DFT results

r2SCAN gives interstitial O in amorphous In-Ga-Zn oxide (In:Ga:Zn = 1:3:6) (at a site where it rests at charge 0 as a peroxide ion, with O bonded to Ga at 1.92 Å, Zn at 2.02 Å, and O bonded to Zn at 2.05 Å, Zn at 2.06 Å, In at 2.65 Å) (remark: a learned potential made the glass; not checked against measurements, and a related check on crystals missed; a single hole may be bound too weakly; one site in one model) a charge-state transition level (0/1−) under the CBM of 0.95 eV, a charge-state transition level (1−/2−) under the CBM of 0.87 eV, a charge-state transition level (0/1−) referenced to the VBM of 0.40 eV and a charge-state transition level (1−/2−) referenced to the VBM of 0.48 eV.
HSE06-D3(BJ)//r2SCAN+rVV10 predicts that the reaction [C6H5S]* + Ru(tmm)(CO)3 → [C6H5S]Ru(tmm)(CO)2* + CO (Ru(tmm)(CO)3 = tricarbonyl(trimethylenemethane)ruthenium) at a full inhibitor layer of benzenethiol (bound by PhSH + NH2* → C6H5S* + NH3; 3.4 per nm²), less one molecule per cell, on amorphous Si3N4 with 4.3 NH2 and 4.3 NH per 100 Å² of surface (supercell area of 1.16 nm²) (remark: not checked against measurements; its edge-sharing tetrahedra may be unusually reactive; one patch of a glass that a learned potential made; the slab has a lower form) has an adsorbed-product state energy with respect to the isolated reactants of 1.55 eV and an overall reaction energy, separated reactants to separated products of 1.56 eV.
one-shot HSE06 on r2SCAN+rVV10 orbitals and geometries gives a substrate-free ZrO2 film with a thickness of 2 cation layers, cut parallel to the (111) plane of the polar Pca21 crystal (polar axis: c, adsorbates: none) (remark: not checked against measurements; the k-mesh can miss a band edge) an ionization potential (IP) on the positive-polarization side of 7.66 eV, an ionization energy of the negative polar surface of 8.02 eV, an E_ea (positively polarised face) of 2.30 eV, a depth of the conduction band minimum below the vacuum level of the negative polar face of 2.66 eV and a calculated energy gap (counting any surface states) of 5.36 eV.
r2SCAN predicts that an O atom (neighbours Zn at 1.96 Å (which has 4 O), In at 2.04 Å (4 O), In at 2.13 Å (6 O), Zn at 2.15 Å (3 O); 2.62 Å from the defect) at an O vacancy (charge 0; the missing O was bonded to 1 In, 1 Ga and 2 Zn; nearest metals Zn at 1.7 Å, Ga at 1.8 Å, Zn at 2.3 Å, In at 2.4 Å and Zn at 2.9 Å) in amorphous InGaZnO4 generated with a cooling rate of 3 K/ps (remark: such values missed their lab check; a learned potential made the glass) has an oxygen-17 quadrupolar coupling C_Q of -3.43 MHz and an asymmetry η_Q of the quadrupole coupling tensor of 0.78.
r2SCAN+rVV10 predicts that HfO2 in the tetragonal P42/nmc phase with 6.25% lanthanum and 6.25% niobium substitution on the cation sublattice (lattice-matched to the polar phase's (001) plane under -2% biaxial strain, own minimum-energy orientation, cation disorder from a single Hf28La2Nb2O64 SQS) (remark: the tetragonal cell is distorted, and is tetragonal only on average) has an effective coordination number around O of 3.1 and a mean bond length around O of 2.113 Å.
optB88-vdW//r2SCAN+rVV10 predicts that the reaction aniline → NHPh* + H* (by N-H scission, opening one of the surface's Si-O bonds) on amorphous SiO2 with a methylated surface, used as a model of SiOCH, having 2.8 Si-CH3 and 1.4 OH per square nanometer (supercell area of 1.45 nm²) (remark: not checked against measurements; one patch of a glass that a learned potential made; the slab may have a lower form) has an adsorbed-product state energy with respect to the isolated reactants of -0.53 eV.
PBEsol gives wurtzite Al0.75Sc0.25N with Mg on 4.17% of the cation sites and Hf on 4.17% of the cation sites (stress-free, one quasi-random Al32Sc12Hf2Mg2N48 cell) a piezoelectrically stiffened longitudinal sound velocity along the c axis of 8.25 km s⁻¹.
r2SCAN-D4/SMD//B3LYP-D4 with no outer waters predicts that the reaction of [Sn(H2O)5]²⁺ with C3H4N2 in water to give [Sn(C3H4N2)(H2O)3]²⁺ and 2 H2O (ligand, in any protonation state: imidazole) (remark: the same calculation in ωB97M-V/SMD missed its lab check; the method's mean absolute error on like measurements is 8.8 log units) has a log10 of the complex formation constant at 25 °C of 4.6.
ωB97X-D3(BJ) predicts that the transition state of the gas-phase silylation Ir(acac)(CO)2 + SiH4 → Ir(SiH3)(CO)2 + Hacac (singlet path, step 2 of 2; Hacac: acetylacetone (enol), acac: acetylacetonate) has an absolute frequency of the imaginary mode of 701 1/cm, an Ir···H separation in the additional bonding contact between the reactants of 1.72 Å, a MBO of the extra Ir–H bond between the two reactants of 0.42 and a sum of Hirshfeld atomic charges Σq over the fragment from reactant 1 of 0.00 e.
rev-vdW-DF2 gives Ga in place of one W atom in the top plane of the W(100) surface (remark: this method missed its lab check on pure metals) an E_subst for Ga replacing W, with μ(Ga) = E(GaH3, gas) − (3/2)E(H2, gas) and μ(W) = E(solid W) per atom of -2.99 eV and a segregation energy relative to the equivalent site 4.6 Å below the surface (negative if this site is favored) of -2.59 eV.
r2SCAN + Boltzmann transport gives CsCl-type RuAl(110) with a thin melt-quenched Ru overlayer (areal atomic density of layer 32 nm⁻², 2 samples averaged, 101 Å² periodic surface cell) (remark: this method missed its lab check on pure metals; a learned potential made the layer; so thin a layer can crystallize, which makes the result depend on the cell) a degree of diffuse electron scattering, 1 - p (0 when purely specular) of 0.577, a dρ/d(1/t) per surface in the thick-film limit, averaged over transport directions of 6.30 μΩ cm nm, a Δρ·d per surface, thick-film limit, I ∥ [001] of 2.60 μΩ cm nm and a Δρ·d per surface, thick-film limit, I ∥ [1-10] of 9.98 μΩ cm nm.
PBEsol + Boltzmann transport with electron-phonon scattering predicts that Au2Be (space group No. 139) (remark: the same calculation in r2SCAN missed its lab check) has a ρ_a(295 K), phonon-limited of 6.72 μΩ-cm, a c-axis phonon-limited resistivity at 295 K of 6.87 μΩ-cm, a resistivity due to phonon scattering at T = 295 K (1/σ_avg, with σ averaged over directions) of 6.77 μΩ-cm and a carrier mean free path of the electrons at 295 K, as the ρλ product over the electron-phonon resistivity of 12.7 nm.
rev-vdW-DF2 predicts that cyclo-C(CHCH3)CHCHCHCH adsorbed on the Al/Ir-terminated IrAl(110) surface has a ZPE change on adsorption of 0.03 eV, a sum of net atomic Bader charges over the adsorbate of -0.47 e, an adsorption-induced work function change at a coverage of one adsorbate per 1.02 nm² of -1.06 eV and a harmonic ν_max of the adsorbate of 3088 1/cm.
a collision-limit estimate on PBE0-D3(BJ) gives the gas-phase reaction Ga(NMe2)(OH)2 → Ga(OH)2 + NMe2 (remark: not checked against measurements) a maximum possible log10 k∞ at 200 °C, k∞ in s⁻¹ of -12.6, a maximum possible log10 k∞ at 300 °C, k∞ in s⁻¹ of -7.1 and a maximum possible log10 k∞ at 400 °C, k∞ in s⁻¹ of -3.3.
RPBE//r2SCAN+rVV10 predicts that hydroxylated α-Al2O3(0001), with 15.3 bridging OH per nm², after adsorbing 4.4 HF per nm² (1.37 nm² cell) (remark: a rebuilt layer, which a real surface needn't reach) has a vacuum-level shift ΔE_vac from the unmodified surface, with the slab-interior potential as reference of 1.28 eV.
scalar-relativistic Hartree-Fock gives a pair of neutral Ni and Pb atoms in vacuum (lowest electronic state found, unrestricted calculation) (remark: unlike r2SCAN's) a net number of unpaired electrons at 1.5 Å of 4, a net number of unpaired electrons at 1.6 Å of 4 and a net number of unpaired electrons at 1.8 Å of 4.
HSE06 on r2SCAN geometries predicts that an O atom (bonded to 1 In and 3 Zn; 3.92 Å from the defect) at interstitial H (charge -1; as H on metal; nearest metals Zn at 1.7 Å, Zn at 1.7 Å, In at 2.6 Å, Zn at 2.8 Å and Zn at 3.0 Å) in a-InZnO (In:Zn = 1:3) (remark: such values missed their lab check; a learned potential made the glass; usually not the lowest form at this charge; includes a lasting rearrangement of the glass) has an oxygen-17 quadrupolar coupling C_Q of 3.13 MHz.
r2SCAN-D4//ωB97X-D3(BJ) gives the gas-phase dissociation V(NMe2)2 → V(NMe2) + NMe2 (remark: not checked against measurements) a BDE at 0 K of 3.12 eV.
HSE06 on r2SCAN geometries gives substitutional Ge_(1−x)Sb_x (Fd-3m, x = 3.12%, [Sb] = 1.4×10²¹ cm⁻³) (periodically repeated neutral dopants, lattice constants fixed at the undoped r2SCAN values, no SOC, L-point conduction band edge) (remark: not checked against measurements) a penetration of the Fermi level into the rigid conduction band of the undoped host filled with as many electrons of 0.520 eV and a rigid-band DOS at E_F of the host at the same n-type carrier concentration of 7.2e+21 per eV per cm³.
r2SCAN gives a Ga atom (bonded to 4 O; 3.51 Å from the defect) at interstitial H (charge -1; as a hydroxyl; nearest metals Ga at 2.4 Å, Ga at 2.4 Å, Ga at 2.8 Å, Ga at 3.2 Å and Ga at 3.4 Å) in Ga2O3 in the amorphous phase (remark: such values missed their lab check; a learned potential made the glass; metals trap two of the electrons, and in HSE06 such forms are almost never as stable as charge +1; includes a lasting rearrangement of the glass; the sign means little, as η is near 1) a gallium-71 quadrupolar coupling C_Q of -13.0 MHz and an asymmetry η_Q of the quadrupole coupling tensor of 0.97.
HSE06 gives Pd_Te defect in a free-standing 2H-MoTe2 monolayer (remark: a hybrid suits the metal reservoir poorly; not checked against measurements) a formation energy when neutral (from fcc Pd and solid Te) of 1.93 eV.
RPBE ΔSCF on r2SCAN+rVV10 geometries predicts that a C atom (in C2H5S; bonded to 2 H, C and S) of reacted EtSH (split into C2H5S (on Si) and H (on Si)) on bare, unpassivated NiSi(010) (space group No. 62, Pnma setting, b shortest) (θ = 0.89 nm⁻²) (remark: not checked against measurements; the thin slab distorts; the surface is metastable, as it has a lower form; other products may be lower) has a core-level C 1s binding-energy shift (relative to C bonded to 2 H, C and S in gaseous EtSH, after adding the adsorbate-free surface's work function) of -1.97 eV.
ωB97X-D3(BJ) predicts that gaseous VO(NH2) (name: amidooxovanadium) has a distance between V and O of 1.585 Å, a distance between V and N of 1.933 Å and an angle subtended at V by N and O of 139 °.
optB86b-vdW predicts that a rhombohedral-stacked MoS2 bilayer in the AbA BcB configuration (+1% equibiaxial strain, bottom-up stacking notation, uppercase anions) (remark: not checked against measurements) has a valence band edge referenced to the upper vacuum level of -5.642 eV and an E_C − E_vac,top of -4.577 eV.
rev-vdW-DF2 predicts that TiBr2 on the mixed nitrogen/titanium-terminated TiN (100) surface (remark: this method missed its lab check) has a formation energy, ΔE_form, using solid Ti, HBr gas and H2 gas as references of -3.82 eV.
r2SCAN gives interstitial Pt in wurtzite GaN (space group P63mc) (net spin 0 μB at charge +4 and 1 μB at charge +3) (remark: one charge is never the lowest (negative U); one charge would lose its carrier to a band; this method missed its lab check) a charge-state transition level (4+/3+) referenced to the VBM of -0.29 eV and a charge-state transition level (4+/3+) under the CBM of 2.65 eV.
rev-vdW-DF2 gives an adlayer of atomic F on Ir(111) (1.03 nm² cell) a mean formation energy per adsorbate at 1.0 per nm², against F2(g) of -2.46 eV, a mean formation energy per adsorbate at 3.9 per nm², against F2(g) of -2.46 eV, a mean formation energy per adsorbate at 5.8 per nm², against F2(g) of -2.44 eV, a mean formation energy per adsorbate at 7.8 per nm², against F2(g) of -2.44 eV, a mean formation energy per adsorbate at 9.7 per nm², against F2(g) of -2.42 eV and a mean formation energy per adsorbate at 11.6 per nm², against F2(g) of -2.42 eV.
optB88-vdW//rev-vdW-DF2 gives the reaction Br2* → 2 Br* on Si-terminated TaSi2(10-12) (remark: the same calculation in rev-vdW-DF2 missed its lab check; the saddle is mainly another motion than the bond's breaking; a reactant or product has no intact minimum) a transition-state level on the energy profile, with the gas-phase reactant as zero of -0.86 eV.
r2SCAN on r2SCAN+rVV10 geometries gives a Ga atom (in C2H6Ga; bonded to 2 C, and to Ge of the surface) of reacted GaMe3 (split into C2H6Ga (on Ge) and CH3 (on Si)) on H-terminated Si0.5Ge0.5(100)-(2×1) (one H per dimer atom) (θ = 0.82 nm⁻²) (remark: one random arrangement of the alloy; other products may be lower) a Bader effective charge of gallium in the ground state of 1.02 e, a q_Bader(Ga) with the core hole (hole charge included) of 1.08 e and a Bader electron gain ΔN of the adsorbate in response to core ionization (overestimates the transferred charge) of 0.57.
scalar-relativistic MP2 gives a pair of neutral F and Ti atoms in vacuum (lowest potential curve found, separated-atom asymptote set to zero) (remark: not checked against measurements) a potential energy of interaction with the atoms 0.4 Å apart of 881.3 eV, a potential energy of interaction with the atoms 0.45 Å apart of 645.8 eV, a potential energy of interaction with the atoms 0.5 Å apart of 470.0 eV, a potential energy of interaction with the atoms 0.6 Å apart of 247.8 eV, a potential energy of interaction with the atoms 0.7 Å apart of 135.9 eV and a potential energy of interaction with the atoms 0.8 Å apart of 77.90 eV.
transition-state theory on r2SCAN+rVV10 gives the reaction Si-CH3 + NH3 → Si-NH2 + CH4 of one molecule with one Si-CH3 bond in amorphous hydrogenated silicon carbide (a-SiC:H) containing 42 at.% hydrogen (Si40C44H60 model) (at one 1.86 Å bond picked for a low product, with the attacked Si bonded to 4 C, and the leaving C to 3 H and 1 Si at angles of 107°, 113° and 114° to the bond) (remark: not checked against measurements; the glass is a bond-switching model; no tunnelling or back reaction) a common logarithm of the preexponential factor A in s⁻¹ (T = 25 °C, zero-point contribution included) of 13.7, a base-10 logarithm of the unimolecular rate constant in s⁻¹ for reaction of the pre-reactive complex at 400 °C of -6.3, a log₁₀ k_eff (effective rate per bond in s⁻¹, equilibrium with 1 bar gas, 400 °C) of -17.6, a common logarithm of the preexponential factor A in s⁻¹ (T = 400 °C, zero-point contribution included) of 12.8, a base-10 logarithm of the unimolecular rate constant in s⁻¹ for reaction of the pre-reactive complex at 900 °C of 1.6 and a log₁₀ k_eff (effective rate per bond in s⁻¹, equilibrium with 1 bar gas, 900 °C) of -8.0.
PBE0-D3(BJ)//ωB97X-D3(BJ) gives gaseous CCl4 (name: carbon tetrachloride) a vertical IP of 11.09 eV.